Relaxed structures from a DFT study of Gd on Al's site in Al7BN8 (Cm)

They can include metastable forms and reference structures, such as a clean host or a free molecule. Learned potentials proposed many of the starting structures, and made any amorphous part.

A periodic cell (Al104B15GdN120, charge +3, atomic moments summing to 0.7 μB), relaxed in r2SCAN with forces of up to 0.18 eV/Å left:
240
Lattice="9.7746 -9.1373 5.2844 -9.7746 -9.1373 -5.2844 4.8652 -9.1373 -10.5552" pbc="T T T"
Gd -2.486 -17.399 -14.236
N -1.29 -15.701 -13.502
Al -4.975 -16.658 -13.106
Al 0.075 -13.611 -13.101
N -1.878 -19.637 -13.037
N 0.804 -21.299 -12.291
N 0.609 -18.193 -12.304
N -4.183 -15.215 -12.305
N 0.931 -15.088 -12.222
Al -2.378 -14.858 -12.201
B -2.584 -18.751 -11.965
N 2.967 -21.311 -10.681
N -1.936 -18.336 -10.686
N 3.007 -15.191 -10.656
N 3.137 -24.337 -10.559
Al 4.865 -21.313 -10.554
Al 0.002 -18.262 -10.567
Al -4.891 -15.205 -10.562
N -1.916 -12.112 -10.626
Al 0.119 -21.318 -10.534
N 3.117 -18.261 -10.541
N -1.741 -15.203 -10.543
Al 0.144 -15.185 -10.514
Al -0.018 -12.133 -10.541
N 3.146 -12.146 -10.526
Al 2.473 -22.865 -9.656
N 0.595 -19.757 -9.655
Al 2.483 -19.753 -9.652
N 0.593 -16.762 -9.658
Al 2.493 -16.764 -9.655
N -4.278 -16.716 -9.664
Al -2.41 -16.691 -9.654
N -4.263 -13.715 -9.66
Al 2.456 -10.67 -9.655
N 5.552 -10.605 -9.656
N 5.291 -25.928 -9.605
N 5.514 -22.825 -9.636
N 5.493 -19.821 -9.639
N 5.494 -16.724 -9.641
Al -2.383 -13.687 -9.614
N 5.508 -13.713 -9.638
N 0.612 -13.639 -9.628
Al 2.495 -13.635 -9.64
N 0.598 -10.646 -9.626
Al 4.927 -22.807 -7.858
Al 0.076 -19.797 -7.864
Al 4.942 -19.748 -7.859
Al 0.067 -16.73 -7.87
Al 4.945 -16.746 -7.867
Al 9.83 -16.716 -7.861
Al -4.809 -13.688 -7.879
Al 0.074 -13.696 -7.855
Al 4.951 -13.693 -7.866
Al -4.822 -10.665 -7.876
Al 4.927 -10.706 -7.899
Al 0.057 -10.629 -7.859
N 3.032 -22.962 -7.81
N 7.915 -19.813 -7.793
Al 9.833 -19.76 -7.85
N 3.023 -19.652 -7.817
N 3.027 -16.861 -7.819
N -1.85 -16.627 -7.83
N 7.912 -16.584 -7.8
N -1.842 -13.819 -7.796
N 7.934 -13.826 -7.822
N 3.038 -13.553 -7.802
N -6.736 -10.789 -7.846
N 3.043 -10.757 -7.82
N -1.851 -10.508 -7.795
N 2.968 -7.473 -7.778
N 7.918 -22.402 -7.675
B -7.301 -12.216 -7.062
N 0.657 -21.31 -7.009
Al 2.496 -21.304 -6.997
N 5.68 -21.268 -7.009
B 7.35 -21.173 -6.957
N 10.444 -21.249 -6.962
N 0.817 -18.261 -7.033
B 2.447 -18.27 -7.025
N 5.532 -18.241 -6.993
Al 7.372 -18.209 -6.97
N 10.584 -18.239 -7.015
N -4.061 -15.222 -7.037
B -2.434 -15.215 -7.008
N 0.657 -15.218 -7.01
Al 2.495 -15.216 -7.013
N 5.702 -15.213 -7.022
B 7.335 -15.24 -7.006
N 10.419 -15.21 -6.99
Al 7.377 -12.265 -6.967
N -4.22 -12.174 -7.018
Al -2.382 -12.165 -6.99
N 0.827 -12.162 -7.018
B 2.447 -12.175 -7.009
N 5.547 -12.173 -7
N 5.764 -9.166 -7.007
N -4.054 -9.13 -7.047
B -2.415 -9.137 -7.022
N 0.645 -9.122 -6.998
Al 2.466 -9.14 -6.982
N -6.741 -12.298 -5.461
N 2.98 -18.275 -5.427
N 12.711 -18.271 -5.413
N -1.906 -15.23 -5.419
N 7.853 -15.214 -5.403
N 2.985 -12.162 -5.416
N -6.531 -9.317 -5.356
N -1.877 -9.167 -5.418
N 2.985 -6.087 -5.415
N 3.135 -21.316 -5.275
Al 5.009 -21.289 -5.257
Al 0.12 -18.27 -5.279
Al 4.88 -18.256 -5.281
Al 9.888 -18.243 -5.255
Al -0.014 -15.225 -5.3
N 3.132 -15.218 -5.285
Al 5.011 -15.22 -5.269
Al 9.754 -15.217 -5.278
Al -4.845 -12.215 -5.3
N -1.747 -12.187 -5.265
Al 0.122 -12.172 -5.269
Al 4.877 -12.181 -5.278
N 8.008 -12.187 -5.251
Al -4.666 -9.176 -5.293
Al 0.009 -9.147 -5.284
N 3.125 -9.134 -5.264
Al 0.136 -6.072 -5.263
N 8.011 -18.237 -5.246
Al 4.976 -9.133 -5.213
Al 2.486 -16.733 -4.458
Al -7.235 -10.823 -4.525
N 0.616 -19.81 -4.376
Al 2.495 -19.828 -4.395
N 5.49 -19.745 -4.358
Al -2.397 -16.778 -4.38
Al 7.374 -16.759 -4.357
N 0.615 -16.72 -4.377
N 10.386 -16.7 -4.354
Al 12.265 -16.699 -4.384
N -4.256 -13.696 -4.369
Al -2.384 -13.681 -4.384
N 0.609 -13.726 -4.372
Al 2.48 -13.714 -4.448
Al 7.372 -13.686 -4.357
N 10.37 -13.721 -4.352
N -4.259 -10.716 -4.351
Al -2.367 -10.704 -4.367
N 5.497 -10.683 -4.355
N 0.615 -10.637 -4.353
Al 2.489 -10.627 -4.362
N -4.115 -7.658 -4.399
Al -2.261 -7.61 -4.404
N 0.598 -7.632 -4.364
Al 2.481 -7.637 -4.373
N 0.621 -4.528 -4.367
Al 2.498 -4.527 -4.391
Al 7.369 -19.716 -4.342
N 5.486 -16.752 -4.348
N 5.485 -13.676 -4.35
Al 7.369 -10.756 -4.284
Al 0.05 -16.788 -2.614
Al 4.97 -16.723 -2.574
Al 9.842 -16.743 -2.58
N 3.011 -16.577 -2.561
N 3.006 -13.893 -2.56
Al -4.789 -13.707 -2.595
Al 0.049 -13.664 -2.603
Al 4.96 -13.727 -2.572
Al 9.832 -13.683 -2.575
Al 0.079 -10.663 -2.575
Al 4.95 -10.653 -2.565
Al -4.758 -10.627 -2.578
Al 0.084 -7.597 -2.573
Al 4.961 -7.621 -2.583
Al -4.414 -7.444 -2.619
Al 0.116 -4.565 -2.582
N 3.046 -4.449 -2.555
N -1.842 -16.856 -2.535
N 7.918 -16.853 -2.511
N -1.847 -13.567 -2.533
N 7.906 -13.578 -2.513
N -1.848 -10.776 -2.518
N 7.93 -10.79 -2.496
N 3.04 -10.566 -2.524
N 3.047 -7.75 -2.543
N -1.844 -7.479 -2.523
N -1.782 -4.649 -2.493
B 2.334 -15.237 -2.216
N 0.877 -15.233 -1.787
N 0.668 -18.265 -1.721
Al 2.5 -18.285 -1.732
Al -2.388 -15.214 -1.718
Al 7.376 -15.218 -1.685
N 10.586 -15.208 -1.73
B 12.192 -15.21 -1.707
B -2.422 -12.173 -1.718
N 0.657 -12.187 -1.715
Al 2.487 -12.2 -1.693
N 5.694 -12.191 -1.73
B 7.343 -12.19 -1.697
Al -2.364 -9.129 -1.707
N 0.829 -9.135 -1.74
B 2.457 -9.135 -1.719
N 5.547 -9.135 -1.728
Al 7.386 -9.128 -1.704
N 0.678 -6.085 -1.72
Al 2.517 -6.101 -1.722
B -2.355 -5.969 -1.662
Al -2.361 -2.998 -1.699
N 0.853 -3.032 -1.745
N 5.497 -15.221 -1.649
N 7.878 -12.172 -0.122
N 2.99 -9.143 -0.143
Al 0.144 -15.225 0.01
N 8.038 -15.204 0.029
N 3.153 -12.216 0.028
Al 5.043 -12.181 0.038
Al 9.777 -12.169 -0.008
Al 0.137 -9.132 0.018
Al 4.891 -9.133 -0.007
N 8.023 -9.127 0.017
Al 0.033 -6.082 0.002
N 3.152 -6.122 0
Al 5.027 -6.1 0.009
Al 0.142 -3.047 0.001
Al 5.049 -15.248 0.129
Al 7.447 -13.708 0.947
Al 2.514 -10.666 0.911
N 5.502 -10.624 0.922
Al 7.386 -10.615 0.911
Al 2.509 -7.594 0.905
N 5.502 -7.639 0.916
Al 2.519 -4.655 0.897
N 3.347 -15.238 1.03
N 5.576 -13.689 0.973
Al 2.49 -13.533 1.115
Al 9.86 -10.645 2.682
N 7.945 -10.507 2.751
B 7.331 -9.124 3.551
Al 9.709 -9.146 5.241

A periodic cell (Al41B6GdN48, charge +2), relaxed in r2SCAN with forces of up to 0.14 eV/Å left:
96
Lattice="9.7657 0 0.0055 4.8829 -9.1373 0.0027 -0.0177 0 -10.5579" pbc="T T T"
Al 4.948 -6.088 -10.517
Al 9.86 -3.057 -10.535
Al 4.85 -3.05 -10.544
N 7.994 -3.016 -10.52
Al 12.301 -7.667 -9.801
N 10.308 -7.571 -9.656
Al 2.473 -1.58 -9.715
N 10.368 -1.509 -9.653
N 5.35 -7.643 -9.639
N 10.354 -4.599 -9.62
Al 12.222 -4.638 -9.612
N 5.457 -4.548 -9.612
Al 7.335 -4.465 -9.609
N 5.499 -1.562 -9.622
Al 7.364 -1.55 -9.638
Gd 7.592 -7.652 -9.385
N 12.67 -7.821 -7.988
Al 4.779 -7.648 -7.884
Al 9.792 -4.54 -7.858
Al 9.798 -1.583 -7.893
Al 4.942 -1.489 -7.865
N 2.989 -1.383 -7.859
Al 10.639 -7.575 -7.817
Al 4.951 -4.578 -7.834
N 7.895 -4.534 -7.782
N 7.913 -1.788 -7.803
N 3.02 -4.639 -7.727
N 7.963 -7.89 -7.175
B 2.307 -0.147 -7.1
N 0.741 -0.049 -7.057
N 5.485 -6.142 -7.01
Al 2.462 -2.963 -6.964
N 5.679 -3.045 -7.006
B 7.307 -3.039 -6.977
N 10.402 -3.043 -6.983
Al 7.436 -0.192 -6.972
N 5.615 -0.048 -6.986
N 10.663 -5.942 -6.928
Al 7.325 -6.06 -6.822
B 12.138 -5.63 -6.746
N 7.946 -8.716 -5.867
N 12.759 -5.958 -5.391
N 7.839 -3.003 -5.382
Al 5.014 -9.114 -5.26
N 12.929 -9.125 -5.257
Al 9.793 -9.048 -5.309
Al 4.881 -6.037 -5.273
Al 4.993 -2.992 -5.257
Al 9.75 -2.992 -5.266
Al 9.875 -6.029 -5.201
N 3.114 -2.952 -5.242
N 8.005 -6.002 -5.136
Al 7.357 -7.58 -4.438
N 10.482 -7.575 -4.444
Al 12.317 -7.602 -4.399
N 5.494 -7.547 -4.372
N 5.463 -4.539 -4.35
N 5.434 -1.436 -4.36
Al 7.337 -1.446 -4.359
Al 2.473 -4.46 -4.303
Al 7.332 -4.516 -4.321
N 10.362 -4.474 -4.329
N 10.444 -1.486 -4.346
Al 2.5 -1.629 -4.142
N 8.175 -8.372 -3.061
Al 9.886 -7.756 -2.701
N 12.86 -7.728 -2.551
Al 5.007 -7.606 -2.573
Al 9.808 -4.588 -2.565
Al 4.909 -4.511 -2.578
Al 4.916 -1.518 -2.564
Al 9.844 -1.514 -2.566
N 7.946 -1.393 -2.559
N 7.869 -4.613 -2.49
N 3.014 -4.5 -2.498
N 3.019 -1.884 -2.411
N 10.361 -6.174 -1.804
Al 2.517 -0.193 -1.754
N 5.793 -0.036 -1.762
B 7.375 -0.047 -1.753
N 5.574 -9.133 -1.72
Al 12.228 -6.14 -1.741
N 5.748 -6.005 -1.713
B 2.454 -3.143 -1.682
N 10.562 -3.083 -1.716
N 5.536 -3.026 -1.702
Al 7.368 -2.945 -1.678
B 7.204 -5.589 -1.521
N 7.886 -5.874 -0.235
N 7.875 -0.062 -0.208
Al 9.795 -6.041 -0.073
N 2.975 -3.142 -0.084
N 3.235 -0.17 -0.09
N 12.856 -6.095 -0.002
Al 5.089 -0.049 -0.03
Al 9.767 -0.014 -0.015

A periodic cell (Al41B6GdN48, charge -2), relaxed in r2SCAN with forces of up to 0.25 eV/Å left:
96
Lattice="9.7657 0 0.0055 4.8829 -9.1373 0.0027 -0.0177 0 -10.5579" pbc="T T T"
Al 9.909 -3.057 -10.551
Al 4.925 -6.095 -10.534
Al 9.717 -6.071 -10.533
N 8.044 -3.079 -10.53
Al 2.553 -1.654 -9.756
N 5.595 -1.594 -9.661
N 10.423 -1.491 -9.666
N 5.221 -7.661 -9.621
N 10.315 -7.638 -9.628
Al 12.247 -7.61 -9.638
Al 2.499 -4.619 -9.642
N 5.521 -4.587 -9.65
Al 7.454 -4.643 -9.587
N 10.403 -4.576 -9.644
Al 7.437 -1.581 -9.635
Gd 7.438 -7.697 -9.47
N 3.156 -1.794 -8.06
Al 4.993 -4.56 -7.866
Al 9.756 -4.6 -7.891
Al 4.955 -1.557 -7.914
Al 9.928 -1.514 -7.858
Al 4.858 -7.569 -7.82
Al 9.83 -7.572 -7.786
N 12.742 -7.486 -7.764
N 3.067 -4.792 -7.804
N 8.004 -1.52 -7.828
N 7.889 -4.187 -7.708
N 7.995 -7.872 -7.34
Al 7.495 -5.984 -7.092
Al 12.242 -9.132 -6.972
N 5.6 -6.088 -7.024
N 10.629 -6.07 -6.98
B 12.23 -6.101 -7.005
Al 2.519 -3.142 -7.048
N 10.439 -3.068 -7.018
N 5.722 -3.014 -7.01
B 7.372 -2.963 -6.974
N 5.525 -0.03 -7.002
N 5.724 -9.074 -6.93
B 7.228 -8.82 -6.61
N 12.8 -6.106 -5.397
N 7.875 -2.935 -5.443
Al 9.74 -9.131 -5.284
Al 4.929 -6.073 -5.303
Al 9.888 -6.06 -5.255
N 8.015 -6.017 -5.259
N 3.141 -3.051 -5.301
Al 9.767 -3.056 -5.305
Al 5.011 -3.018 -5.286
Al 4.962 -9.133 -5.208
N 12.871 -9.11 -5.234
N 2.934 -0.012 -5.228
N 5.497 -7.574 -4.355
N 10.349 -7.622 -4.359
Al 12.239 -7.616 -4.369
Al 2.551 -4.555 -4.406
N 5.517 -4.568 -4.388
Al 7.404 -4.475 -4.444
N 10.462 -4.535 -4.396
Al 2.459 -1.619 -4.366
N 10.35 -1.558 -4.353
N 5.491 -1.485 -4.359
Al 7.372 -7.498 -4.339
Al 7.374 -1.473 -4.345
N 8.072 -4.263 -2.792
Al 4.916 -7.659 -2.598
Al 9.833 -7.586 -2.566
Al 5.023 -4.572 -2.602
N 3.093 -4.488 -2.57
Al 9.857 -4.523 -2.633
N 3.055 -1.73 -2.583
Al 4.961 -1.551 -2.586
Al 9.825 -1.55 -2.574
N 12.793 -7.713 -2.538
N 7.887 -7.534 -2.514
N 7.917 -1.309 -2.499
N 10.603 -9.129 -1.782
B 2.506 -3.101 -1.751
Al 2.513 -0.114 -1.764
B 7.34 -0.006 -1.757
N 5.688 -6.162 -1.743
N 10.406 -6.061 -1.729
Al 12.245 -6.079 -1.725
N 5.576 -3.054 -1.726
Al 7.422 -2.992 -1.709
N 10.653 -3.049 -1.741
N 0.667 -0.02 -1.731
B 7.23 -6.412 -1.619
N 7.877 -5.987 -0.422
N 3.042 -3.165 -0.219
N 7.837 -0.015 -0.153
N 3.29 -0.253 -0.147
N 12.845 -6.108 0.003
Al 4.941 -3.075 -0.001
Al 5.113 -0.078 -0.017
Al 9.717 -0.034 -0.018

A periodic cell (Al104B15GdN120, charge -2), relaxed in r2SCAN with forces of up to 0.12 eV/Å left:
240
Lattice="9.7746 -9.1373 5.2844 -9.7746 -9.1373 -5.2844 4.8652 -9.1373 -10.5552" pbc="T T T"
N -1.696 -20.102 -13.344
Al -0.05 -13.739 -13.167
Al 0.047 -22.844 -13.132
Al -4.919 -16.685 -13.082
Al 0.045 -16.71 -13.056
N -1.786 -16.993 -12.609
N 0.869 -21.346 -12.281
N 0.641 -18.31 -12.284
N -4.2 -15.201 -12.284
N 0.849 -15.2 -12.252
Al -2.303 -15.105 -12.345
B -2.55 -17.942 -11.871
N 2.995 -21.307 -10.662
N 2.983 -15.212 -10.662
N 3.074 -24.325 -10.554
Al -0.04 -18.264 -10.571
Al -4.874 -15.193 -10.567
Al -0.03 -12.161 -10.564
N -1.926 -12.1 -10.613
Al 0.127 -21.302 -10.546
N -1.969 -18.272 -10.489
N 3.122 -18.255 -10.536
N -1.769 -15.155 -10.516
Al 0.102 -15.195 -10.524
Al 4.874 -15.213 -10.544
N 3.126 -12.168 -10.543
Al 2.487 -19.748 -9.653
Al 2.475 -16.766 -9.654
Al 2.478 -10.681 -9.652
N 5.188 -25.919 -9.607
Al 2.477 -22.849 -9.639
N 5.504 -22.831 -9.63
N 0.604 -19.753 -9.642
N 5.484 -19.805 -9.622
N 0.588 -16.761 -9.645
N -4.286 -16.686 -9.615
N 5.484 -16.714 -9.628
Al -2.402 -16.627 -9.581
N -4.283 -13.694 -9.64
Al -2.402 -13.672 -9.639
N 0.61 -13.651 -9.631
Al 2.488 -13.655 -9.648
N 5.499 -13.715 -9.631
N 0.604 -10.668 -9.636
N 5.524 -10.618 -9.647
Al 0.068 -19.795 -7.866
Al 0.068 -16.715 -7.861
Al 4.938 -16.738 -7.854
Al 9.823 -16.738 -7.854
Al -4.82 -13.677 -7.866
Al 0.069 -13.685 -7.86
Al 4.959 -13.671 -7.853
N -6.739 -10.838 -7.88
Al -4.825 -10.652 -7.86
Al 0.063 -10.625 -7.862
N 3.04 -22.954 -7.803
Al 4.981 -22.816 -7.849
N 7.903 -19.826 -7.778
Al 9.81 -19.809 -7.849
Al 4.934 -19.744 -7.848
N 3.017 -19.644 -7.805
N 3.018 -16.856 -7.808
N -1.848 -16.584 -7.763
N 7.912 -16.623 -7.794
N 7.907 -13.923 -7.777
N -1.848 -13.8 -7.788
N 3.043 -13.559 -7.816
N 3.074 -10.727 -7.829
Al 5.025 -10.631 -7.847
N -1.846 -10.499 -7.786
N 2.975 -7.457 -7.752
N 7.849 -22.451 -7.665
N 0.659 -21.302 -6.998
Al 2.501 -21.309 -6.999
N 10.396 -21.334 -7.001
N 5.657 -21.249 -6.99
B 7.32 -21.216 -6.961
N 0.806 -18.255 -7.023
B 2.438 -18.255 -7.009
N 10.566 -18.272 -7.012
N 5.523 -18.237 -6.979
Al 7.367 -18.229 -6.959
N -4.064 -15.2 -7.007
B -2.43 -15.2 -6.979
N 0.657 -15.203 -7
Al 2.501 -15.2 -6.992
N 5.693 -15.22 -7.015
B 7.35 -15.234 -7.014
N 10.418 -15.227 -6.999
Al 7.405 -12.253 -7.008
B -7.305 -12.238 -7.043
N -4.224 -12.165 -7.008
Al -2.384 -12.154 -6.978
N 5.556 -12.162 -6.988
N 0.826 -12.149 -7.031
B 2.473 -12.137 -7.012
N -4.034 -9.108 -7.045
B -2.421 -9.108 -7.011
N 0.649 -9.123 -6.985
Al 2.485 -9.128 -6.967
N 5.709 -9.065 -6.918
N -6.78 -12.282 -5.514
N 2.978 -12.127 -5.499
N 2.962 -18.256 -5.412
N 12.704 -18.288 -5.427
N -1.906 -15.209 -5.389
N 7.885 -15.232 -5.39
N -6.502 -9.378 -5.418
N -1.897 -9.106 -5.393
N 2.987 -6.076 -5.404
N 3.12 -21.315 -5.274
Al 0.112 -18.267 -5.271
Al 14.586 -18.299 -5.287
Al 4.865 -18.243 -5.267
Al -0.006 -15.206 -5.282
N 3.135 -15.203 -5.264
Al 5.019 -15.203 -5.255
Al 9.782 -15.226 -5.27
Al -4.879 -12.175 -5.284
N -1.718 -12.18 -5.265
Al 0.15 -12.168 -5.266
Al 4.877 -12.181 -5.276
N 8.026 -12.164 -5.258
Al -4.683 -9.193 -5.289
Al -0.002 -9.114 -5.265
Al 0.094 -6.081 -5.251
Al 4.996 -21.282 -5.248
Al 9.895 -18.253 -5.245
N 8.012 -18.234 -5.233
N 3.112 -9.119 -5.234
Al 4.97 -9.118 -5.181
Al -7.22 -10.776 -4.464
N 0.603 -19.809 -4.369
Al 2.482 -19.827 -4.401
Al -2.401 -16.771 -4.372
N 0.594 -16.719 -4.374
Al 2.472 -16.697 -4.393
Al 12.313 -16.71 -4.361
N -4.267 -13.672 -4.354
Al -2.379 -13.652 -4.358
N 0.634 -13.719 -4.375
N 5.561 -13.669 -4.394
Al 7.414 -13.672 -4.375
Al 2.52 -13.648 -4.434
N -4.162 -10.71 -4.393
Al -2.326 -10.686 -4.366
Al -2.444 -7.572 -4.355
Al 2.489 -7.617 -4.355
N 0.607 -4.536 -4.362
Al 2.489 -4.534 -4.387
N 5.483 -19.735 -4.349
Al 7.366 -19.713 -4.334
N 5.479 -16.75 -4.341
Al 7.37 -16.751 -4.346
N 10.411 -16.715 -4.346
N 10.371 -13.713 -4.346
N 5.457 -10.685 -4.327
Al 7.34 -10.728 -4.306
N 0.618 -10.623 -4.35
Al 2.503 -10.628 -4.342
N -4.355 -7.613 -4.347
N 0.612 -7.615 -4.349
Gd -7.22 -7.676 -4.19
N 3.192 -13.367 -2.798
Al 0.029 -16.805 -2.606
Al 4.946 -16.703 -2.557
Al 9.855 -16.741 -2.574
Al 0.135 -13.695 -2.587
Al 9.835 -13.676 -2.57
Al 4.977 -13.634 -2.619
Al -4.767 -10.712 -2.636
Al 0.093 -10.667 -2.562
Al 0.056 -7.592 -2.574
Al 4.946 -7.593 -2.558
Al 0.064 -4.579 -2.582
N 3.036 -4.466 -2.56
N -1.865 -16.881 -2.53
N 7.935 -16.843 -2.51
N 2.992 -16.679 -2.541
N -1.796 -13.586 -2.528
N 7.93 -13.563 -2.51
N -1.811 -10.783 -2.513
N 7.931 -10.774 -2.492
Al 4.927 -10.637 -2.547
N 3.017 -10.425 -2.479
N 3.039 -7.701 -2.517
N -1.859 -7.484 -2.523
N -1.839 -4.687 -2.521
Al 2.501 -18.378 -1.754
N 0.792 -15.301 -1.753
N 0.817 -3.054 -1.751
N 0.655 -18.293 -1.72
Al -2.388 -15.216 -1.723
N 5.522 -15.18 -1.716
Al 7.362 -15.2 -1.693
N 10.576 -15.202 -1.715
B 12.207 -15.216 -1.698
B -2.398 -12.192 -1.706
N 0.679 -12.181 -1.701
B 7.342 -12.152 -1.689
Al 2.528 -12.115 -1.697
N 5.746 -12.139 -1.714
Al -2.388 -9.143 -1.708
N 0.814 -9.113 -1.73
B 2.459 -9.115 -1.721
N 5.541 -9.11 -1.709
Al 7.38 -9.119 -1.697
B -2.429 -6.066 -1.703
N 0.656 -6.082 -1.71
Al 2.497 -6.081 -1.701
Al -2.408 -3.052 -1.711
B 2.328 -15.554 -1.636
N 2.97 -15.12 -0.427
N 7.883 -12.169 -0.102
N 2.98 -9.125 -0.106
Al 0.069 -15.204 0.025
Al 4.822 -15.184 0.025
N 7.992 -15.221 0.04
Al 0.036 -12.184 0.019
Al 5.004 -12.166 0.026
Al 9.768 -12.175 0.002
Al 0.135 -9.124 0.025
Al 4.874 -9.124 0.01
N 8.014 -9.126 0.028
N 3.14 -6.103 0.023
Al 5.013 -6.076 0.03
Al 0.138 -3.038 0.016
N 3.135 -12.189 0.055
N 5.51 -13.693 0.916
Al 7.368 -13.72 0.927
Al 2.503 -10.692 0.937
N 5.497 -10.616 0.927
Al 7.372 -10.621 0.917
Al 2.499 -7.585 0.922
N 5.499 -7.625 0.922
Al 2.516 -4.612 0.919
Al 2.569 -13.765 0.988
Al 9.833 -10.667 2.694
N 7.919 -10.54 2.754
B 7.318 -9.146 3.562

A periodic cell (Al41B6GdN48, charge +4), relaxed in HSE06 with forces of up to 0.11 eV/Å left:
96
Lattice="9.7657 0 0.0055 4.8829 -9.1373 0.0027 -0.0177 0 -10.5579" pbc="T T T"
Al 10.011 -6.154 -10.501
N 8.015 -3.072 -10.548
Al 2.509 -1.708 -9.821
N 10.546 -7.687 -9.706
Al 12.412 -7.654 -9.74
Al 2.525 -4.656 -9.653
N 5.531 -4.604 -9.652
Al 7.341 -1.554 -9.671
N 10.422 -1.495 -9.653
N 5.213 -7.696 -9.596
N 10.405 -4.574 -9.606
N 5.46 -1.608 -9.637
N 8.36 -6.011 -9.481
Al 7.344 -4.348 -9.45
Gd 7.207 -8.344 -8.886
N 8.447 -6.564 -8.336
Al 10.307 -7.487 -7.926
Al 4.948 -4.547 -7.871
Al 4.951 -1.491 -7.861
Al 9.786 -1.544 -7.894
Al 4.738 -7.537 -7.803
N 12.653 -7.453 -7.77
N 3.06 -4.695 -7.811
Al 9.833 -4.46 -7.829
N 7.891 -1.552 -7.82
N 2.978 -1.358 -7.757
N 7.903 -4.142 -7.684
N 10.337 -9.069 -7.026
N 5.567 -6.102 -7.036
N 10.624 -5.952 -6.973
B 12.223 -6.006 -6.954
Al 2.485 -3.107 -6.969
N 5.675 -3.001 -7.011
N 10.429 -2.979 -6.976
B 7.327 -2.924 -6.952
N 0.858 -0.029 -7.005
Al 7.32 -0.002 -6.957
Al 7.354 -5.725 -6.934
B 2.271 -0.504 -6.67
N 12.738 -6.08 -5.424
N 7.837 -2.985 -5.38
N 2.927 -0.087 -5.413
N 12.856 -9.131 -5.258
Al 4.868 -6.081 -5.284
N 7.993 -6.093 -5.298
Al 9.869 -6.076 -5.255
N 3.111 -3.063 -5.263
Al 4.986 -3.037 -5.26
Al 9.735 -3.024 -5.265
Al 4.858 -0.009 -5.291
Al 0.058 -0.012 -5.219
Al 7.325 -7.605 -4.46
N 5.467 -7.593 -4.393
N 10.327 -7.635 -4.386
Al 12.22 -7.638 -4.383
Al 2.46 -4.55 -4.385
N 5.495 -4.594 -4.386
Al 7.365 -4.556 -4.404
N 10.34 -4.537 -4.358
N 5.456 -1.49 -4.373
N 10.363 -1.543 -4.351
Al 2.46 -1.645 -4.294
Al 7.334 -1.474 -4.343
N 12.774 -7.766 -2.55
Al 4.91 -7.674 -2.617
Al 9.827 -7.621 -2.603
N 7.873 -7.463 -2.588
N 7.878 -4.785 -2.552
Al 4.92 -4.554 -2.619
Al 9.827 -4.609 -2.586
N 3.011 -4.467 -2.56
Al 4.935 -1.559 -2.593
Al 9.817 -1.541 -2.583
N 3.019 -1.703 -2.512
N 7.902 -1.427 -2.53
B 7.201 -6.126 -2.232
N 5.751 -6.124 -1.804
Al 12.251 -6.117 -1.75
B 2.452 -3.115 -1.773
B 7.319 -0.052 -1.766
N 5.694 -0.024 -1.789
N 10.384 -6.115 -1.708
N 5.54 -3.077 -1.742
Al 7.363 -3.076 -1.716
N 10.578 -3.079 -1.747
N 0.653 -0.016 -1.746
Al 2.481 -0.024 -1.727
N 3.018 -3.187 -0.188
N 7.849 -0.085 -0.205
Al 9.706 -0.066 -0.07
Al 5.026 -6.127 -0.018
N 12.917 -6.102 -0.039
Al 4.91 -3.103 -0.034
Al 9.905 -3.069 -0.003
N 3.202 -0.154 -0.045
Al 5.077 -0.059 -0.03
